{"formula": "TaNi6Cu5", "sg": "P2/m", "xc": "GGA-PBEsol", "lowest optical phonon at the zone centre (negative if imaginary) [cm⁻¹]": 81.22}